Computed values

## rhombohedral Bi2Al5AsSb2 [R3m, rhombohedral]
optB88-vdW results
volume per atom: 29.8 A^3/atom

## monoclinic Rb4SiCN4 [C2/m, monoclinic]
DFT (PBEsol) results
volume per atom: 22.3 A^3/atom

## trigonal Ti2HfC3 [P-3m1, trigonal], at 15 GPa
PET-MAD-S 1.6 (machine-learned potential) results
volume per atom: 12.2 A^3/atom

## tetragonal Cr2SrC2 [I4/mmm, tetragonal]
N12 results
volume per atom: 13.5 A^3/atom

## tetragonal Ni2Nb3 [I4/mmm, tetragonal]
DFT (PBEsol) results
volume per atom: 14.6 A^3/atom

## tetragonal Mg3GeSe4 [I-42m, tetragonal]
DFT (PBEsol) results
volume per atom: 27.3 A^3/atom

## trigonal Ca2SrAs2 [P-3m1, trigonal], -2.4% biaxial strain parallel to (0001)
PET-OMat-S (machine-learned potential) results
volume per atom: 30.4 A^3/atom

## Mg6CdO7 [R-3m]
r2SCAN meta-GGA results
volume per atom: 9.8 A^3/atom

## rhombohedral BaCsBr3 [R-3c, rhombohedral]
r2SCAN+rVV10 results
volume per atom: 45.0 A^3/atom

## monoclinic Hf3S2Se3Te [Cm, monoclinic]
HSE06+D3(BJ) results
volume per atom: 23.7 A^3/atom

## cubic BeCaGe [F-43m, cubic]
r2SCAN meta-GGA results
volume per atom: 21.0 A^3/atom

## orthorhombic Nb3HfCN3 [Amm2, orthorhombic]
SevenNet-l3i5 (machine-learned potential) results
volume per atom: 11.4 A^3/atom

## monoclinic ScLaNa2SeS3 [Pm, monoclinic]
r2SCAN meta-GGA results
volume per atom: 23.6 A^3/atom

## PbZn4Te2Se3 [Cm]
DFT (PBEsol) results
volume per atom: 26.7 A^3/atom

## zincblende SiGe, under uniaxial strain of +2.4% in the [001] direction
GFN1-xTB (tight binding) results
volume per atom: 23.3 A^3/atom

## trigonal PdNa2F6 [P-3m1, trigonal]
vdW-DF2 results
volume per atom: 13.1 A^3/atom